DFT results

## reaction cyclo[C(CHC)CCCHCH]* → cyclo[CCCCHCH]* + CHC* on Al-terminated RuAl(100)
RPBE//rev-vdW-DF2 results
remark: not checked against measurements
reaction energy relative to isolated adsorbed species, without coadsorbate interactions: 1.00 eV